With HSE06, we obtain for GdAg15Al7[BO3(OH)](BO4)7 [P1] a calculated band gap of 2.5 eV.